Simulation summary

hydroxylated α-Al2O3(0001), with 5.1 terminal OH and 5.1 bridging OH per nm², surface Al atom (bonded to 3 O, and to Cl of the adsorbate; 1.7 Å below the adsorbate-free surface's top heavy atom) beside reacted BCl3 (split into BCl2 (on O) and Cl (on Al)), coverage 0.73 per nm² / r2SCAN+rVV10 (remark: other products may be lower) / shortest Al-O bond distance: 1.73 angstrom / longest Al-O bond distance: 1.83 angstrom / interatomic distance of the Al-Cl bond (substrate to adsorbate): 2.11 angstrom